CFe7Ta in Cmmm, no. 65 by r2SCAN with spin-orbit coupling, self-consistent → self-consistent r2SCAN magnetocrystalline anisotropy constant K 1.26 MJ/m³, self-consistent r2SCAN magnetic anisotropy energy per magnetic atom 0.121 meV
Ba3O5Ru in P2_1/m, no. 11 by DFT (r2SCAN) (remark: the magnetic order is undecided) → total magnetic moment per atom 0.22 μ_B/atom
BiO3V in Cc, no. 9 by r2SCAN+U → total magnetic moment per atom 0.00 μ_B/atom
IInNi3O8 in R-3m, no. 166 by r2SCAN+U → mass per unit volume 4.95 g cm⁻³
Ba2Bi3Li3Sr in P6_3/mcm, no. 193 by r2SCAN+rVV10 → K0 31 GPa
InC2 in P21/c by r2SCAN+rVV10 → mass per unit volume 5.26 g cm⁻³, E_compound − E_competing phases 16 meV/atom, E_coh 6.01 eV per atom, density of states at the Fermi level 0.17 per eV per atom
MgAl2Se4 in P-42m, (001) surface by r2SCAN+rVV10 → surface energy σ 0.68 J/m²
CaSeO4 in I41/a by r2SCAN, Reuss's bound at 300 K → Reuss bulk modulus KR at 300 K (r2SCAN) 79.7 GPa